Computed values

Ca2NH (calcium nitride hydride) (P-3m1, No. 164), [11-20], [1-100] shear strain component = +1.5%
functional: PW91
energy difference ΔE with respect to the unstrained lattice: 0.534 meV atom⁻¹
τ: 0.697 GPa

argutite (germania), under uniaxial strain of -3% in the [001] direction
functional: GGA-PBE
energy difference ΔE with respect to the unstrained lattice: 11.63 meV atom⁻¹
tension-positive uniaxial stress: -13.15 GPa

2H delafossite copper gallium oxide, +0.5% biaxial strain parallel to (11-20)
functional: LDA
energy difference ΔE with respect to the unstrained lattice: 0.633 meV atom⁻¹
avg. in-plane stress (+ = tension): 2.139 GPa

FeCoPtNi (Pmmm, No. 47), +0.8% biaxial strain parallel to (001)
functional: SevenNet-l3i5 (machine-learned potential)
energy difference ΔE with respect to the unstrained lattice: 1.417 meV atom⁻¹
avg. in-plane stress (+ = tension): 2.263 GPa

K3Ta2NbO9 (P4/mmm, No. 123), [100], [001] shear strain component = +2.25%
functional: SevenNet-l3i5 (machine-learned potential)
energy difference ΔE with respect to the unstrained lattice: 1.754 meV atom⁻¹
τ: 1.896 GPa

HfTi5C3N3 (Cm, No. 8), +3.6% (100) biaxial strain, out-of-plane dimension fixed
functional: PET-MAD-S 1.6 (machine-learned potential)
energy difference ΔE with respect to the unstrained lattice: 48.05 meV atom⁻¹
avg. in-plane stress (+ = tension): 18.67 GPa

Sb2Te3 (antimony(III) telluride) (R-3m, No. 166), -1% biaxial strain parallel to (0001)
functional: PBE+D3(BJ)
energy difference ΔE with respect to the unstrained lattice: 1.447 meV atom⁻¹
avg. in-plane stress (+ = tension): -0.741 GPa

BiSbSe2Te, ultrathin sheet, biaxially strained in plane by +2%
functional: LDA
energy difference ΔE with respect to the unstrained lattice: 6.309 meV atom⁻¹
average in-plane stress σ2D (+ tensile, − compressive): 1.653 N/m

Al3P2As (P3m1), +2.25% biaxial strain in the (10-10) plane, other dimensions held
functional: PET-MAD-S 1.6 (machine-learned potential)
energy difference ΔE with respect to the unstrained lattice: 12.14 meV atom⁻¹
avg. in-plane stress (+ = tension): 3.837 GPa

LaLuO3 (lanthanum lutetium oxide) (P3m1, No. 156), -2.4% biaxial strain parallel to (0001)
functional: GGA-PBE
energy difference ΔE with respect to the unstrained lattice: 14.90 meV atom⁻¹
avg. in-plane stress (+ = tension): -6.881 GPa

Co3NiSi8 (I4/mmm, No. 139), +0.75% biaxial strain parallel to (001)
functional: GFN1-xTB (tight binding)
energy difference ΔE with respect to the unstrained lattice: 0.698 meV atom⁻¹
avg. in-plane stress (+ = tension): 1.096 GPa

Ru2B3 (P6_3/mmc, No. 194), +1% biaxial strain parallel to (10-10)
functional: PET-MAD-S 1.6 (machine-learned potential)
energy difference ΔE with respect to the unstrained lattice: 3.611 meV atom⁻¹
avg. in-plane stress (+ = tension): 6.188 GPa

Sc3BSn (Pm-3m, No. 221), under uniaxial strain of +2% in the [111] direction
functional: r²SCAN
energy difference ΔE with respect to the unstrained lattice: 3.787 meV atom⁻¹
tension-positive uniaxial stress: 3.083 GPa

ordered In0.75Ga0.25Te0.875S0.125 (Amm2, No. 38), +2% [100] uniaxial strain, lateral dimensions fixed
functional: r²SCAN
energy difference ΔE with respect to the unstrained lattice: 2.348 meV atom⁻¹
tension-positive uniaxial stress: 1.244 GPa

BaTl2 (P63/mmc), +1.5% biaxial strain in the (0001) plane, other dimensions held
functional: GGA-PBEsol
energy difference ΔE with respect to the unstrained lattice: 3.772 meV atom⁻¹
avg. in-plane stress (+ = tension): 1.319 GPa

Hg2SeTe (P3m1), +2.4% uniaxial strain along [11-20], other dimensions held
functional: PET-OMAD-S (machine-learned potential)
energy difference ΔE with respect to the unstrained lattice: 3.432 meV atom⁻¹
tension-positive uniaxial stress: 1.412 GPa

wurtzite gallium(III) arsenide, under uniaxial strain of +2.4% in the [11-20] direction
functional: GGA-PBE
energy difference ΔE with respect to the unstrained lattice: 4.222 meV atom⁻¹
tension-positive uniaxial stress: 2.288 GPa

ordered Sn0.5Ge0.5O2 (Pmn2_1, No. 31), under uniaxial strain of +1% in the [100] direction
functional: rigid-ion Morse (force field)
energy difference ΔE with respect to the unstrained lattice: 1.158 meV atom⁻¹
tension-positive uniaxial stress: 3.480 GPa

HgZn5Se6 (Pm, No. 6), +1% biaxial strain parallel to (001)
functional: SevenNet-l3i5 (machine-learned potential)
energy difference ΔE with respect to the unstrained lattice: 1.480 meV atom⁻¹
avg. in-plane stress (+ = tension): 0.941 GPa

Hf2Nb2CrN5 (I4/mmm, No. 139), +2.4% (001) biaxial strain, out-of-plane dimension fixed
functional: PET-OMat-S (machine-learned potential)
energy difference ΔE with respect to the unstrained lattice: 21.01 meV atom⁻¹
avg. in-plane stress (+ = tension): 12.09 GPa

LuNaSSe (I4_1md, No. 109), +1.5% [110] uniaxial strain, lateral dimensions fixed
functional: PET-MAD-S 1.6 (machine-learned potential)
energy difference ΔE with respect to the unstrained lattice: 1.845 meV atom⁻¹
tension-positive uniaxial stress: 1.714 GPa

SnSi4C5 (P3m1), +3% uniaxial strain along [1-100]
functional: SevenNet-l3i5 (machine-learned potential)
energy difference ΔE with respect to the unstrained lattice: 9.477 meV atom⁻¹
tension-positive uniaxial stress: 8.821 GPa

InGa3N3Sb (Pmm2, No. 25), under uniaxial strain of +1.6% in the [100] direction
functional: MACE-MPA-0 (machine-learned potential)
energy difference ΔE with respect to the unstrained lattice: 1.502 meV atom⁻¹
tension-positive uniaxial stress: 1.844 GPa

Li7TaO6 (R3), -0.5% uniaxial strain along [0001]
functional: LDA
energy difference ΔE with respect to the unstrained lattice: 0.151 meV atom⁻¹
tension-positive uniaxial stress: -0.795 GPa